{"formula": "TiIn2AlO6", "sg": "No. 146", "case": "ε_biax = -1% in the (0001) plane", "xc": "GGA-PBEsol", "near-Fermi-level density of states (DOS, window half-width ≈ 0.2 eV) [states/eV per atom]": 0.411, "spin polarisation of the electronic states near the Fermi level [%]": 83.17, "maximum spin magnetic moment on a single atom [μ_B]": 0.562, "E_strained − E_unstrained [meV/atom]": 2.688, "average in-plane stress (tensile positive) [GPa]": -3.559}
{"formula": "Zr4Ti4CdAg3", "sg": "No. 107", "xc": "r²SCAN", "volume per atom [A^3/atom]": 19.4}
{"formula": "Li3NbSeTe3", "sg": "R3m", "xc": "r²SCAN", "conduction-band effective mass [mₑ]": 1.44}
{"formula": "B4P3Bi", "sg": "No. 38", "xc": "r²SCAN", "bulk modulus K [GPa]": 139}
{"formula": "Ca4Ti3O10", "sg": "No. 139", "xc": "mBEEF", "calculated direct gap Eg,dir [eV]": 2.780}
{"formula": "ScBiSe3", "sg": "No. 2", "xc": "GGA-PBEsol", "hole effective mass (harmonic mean over directions) [mₑ]": 0.396}
{"formula": "In5N3As2", "sg": "No. 139", "case": "at a pressure of 9 GPa", "xc": "r²SCAN", "cell length a [Å]": 3.580, "c lattice constant [Å]": 24.91, "mass density [g cm⁻³]": 7.968, "mean NN distance [Å]": 2.335, "distance from nitrogen to the closest atom in its first coordination shell [Å]": 2.155, "first-shell N bond distance (max.) [Å]": 2.531}
{"formula": "LaCsSe2", "sg": "No. 166", "xc": "PBEsol+SOC", "hole effective mass (harmonic mean over directions) [mₑ]": 0.589}